Task: estimate the r²SCAN+rVV10 result for In3SbTe2 (I4/mmm).
Answer: mean Bader basin volume (In) 22.6 Å³, mean Bader basin volume (Sb) 33.8 Å³ and mean Bader basin volume (Te) 35.6 Å³

Task: estimate the r2SCAN meta-GGA result for Fe2Ni3Pd4 (C2/m, no. 12).
Answer: mean Bader basin volume (Fe) 10.9 Å³, mean Bader basin volume (Ni) 11.4 Å³ and mean Bader basin volume (Pd) 15.3 Å³

Task: estimate the r2SCAN meta-GGA result for AlCu2MgS4 (I-42m, no. 121).
Answer: mean Bader basin volume (Cu) 13.7 Å³, mean Bader basin volume (Mg) 6.2 Å³, mean Bader basin volume (Al) 5.3 Å³ and mean Bader basin volume (S) 28.9 Å³

Q: What does r2SCAN meta-GGA give for La3Rh2 (P-3m1, no. 164)?
A: The mean Bader basin volume (La) is 28.2 Å³ and the mean Bader basin volume (Rh) is 30.8 Å³.

Q: What does r2SCAN meta-GGA give for BaCuScSe3 (Cmcm, no. 63)?
A: The mean Bader basin volume (Ba) is 26.3 Å³, the mean Bader basin volume (Cu) is 13.8 Å³, the mean Bader basin volume (Sc) is 10.9 Å³ and the mean Bader basin volume (Se) is 31.3 Å³.

Task: estimate the r2SCAN meta-GGA result for AsEuPt (I41md, no. 109).
Answer: mean Bader basin volume (Eu) 19.0 Å³, mean Bader basin volume (Pt) 25.4 Å³ and mean Bader basin volume (As) 22.2 Å³

Q: What does r2SCAN meta-GGA give for Al2CFe2Y (P4/mmm, no. 123)?
A: The mean Bader basin volume (Y) is 15.4 Å³, the mean Bader basin volume (Fe) is 15.8 Å³, the mean Bader basin volume (Al) is 13.3 Å³ and the mean Bader basin volume (C) is 11.4 Å³.

Task: estimate the r2SCAN meta-GGA result for Ga2La5Pt (Pbam, no. 55).
Answer: mean Bader basin volume (La) 26.8 Å³, mean Bader basin volume (Pt) 35.8 Å³ and mean Bader basin volume (Ga) 35.5 Å³

Q: What does r2SCAN meta-GGA give for Ba3AuZn (P21/m)?
A: The mean Bader basin volume (Ba) is 41.4 Å³, the mean Bader basin volume (Au) is 51.1 Å³ and the mean Bader basin volume (Zn) is 36.2 Å³.

Task: estimate the r2SCAN meta-GGA result for Co7La12Sc (R-3, no. 148).
Answer: mean Bader basin volume (La) 32.2 Å³, mean Bader basin volume (Sc) 11.4 Å³ and mean Bader basin volume (Co) 23.0 Å³

Q: What does r2SCAN meta-GGA give for Zr4C2Se (R-3m)?
A: The mean Bader basin volume (Zr) is 16.1 Å³, the mean Bader basin volume (C) is 15.3 Å³ and the mean Bader basin volume (Se) is 23.8 Å³.

Task: estimate the r²SCAN+rVV10 result for BaLa2P (R3m).
Answer: mean Bader basin volume (Ba) 51.7 Å³, mean Bader basin volume (La) 37.2 Å³ and mean Bader basin volume (P) 33.1 Å³